Crystal, Symmetry, System, Functional, Result
BaNi₄O₈, No. 166, -, r2SCAN+U, max. atomic moment 1.67 μ_B; net magnetization 0.00 T; E(lowest non-FM order) − E(FM) -2 meV per magnetic atom
Ba₂MoO₄, No. 139, spin-unpolarized, r2SCAN+rVV10, ρ_calc 6.73 g/cm³; cohesive energy of the solid 5.87 eV/atom; total density of states (TDOS) at EF 0.367 per eV per atom
CuV2O6, Pbam, -, r2SCAN+U+rVV10, cell volume per atom 12.5 Å³/atom
Ra₂Pa₂O₇, No. 227, -, HSE06, "calculated smallest direct band-gap energy Eg,dir 2.46 eV"
Ba₃Ge₂H₂O₆, No. 166, -, r2SCAN+rVV10, bulk modulus 70 GPa
Mn₂Pt₂SbSe, No. 115, elements: metals, r2SCAN, lowest formation energy of an AB + BA antisite defect pair 1.34 eV
ZnSiTeO₆, No. 102, -, HSE06, calculated Eg 3.20 eV
ScF₃, No. 62, -, the RPA on two polymorphs (on r2SCAN's orbitals), energy above the other polymorph in the random phase approximation 29 meV/atom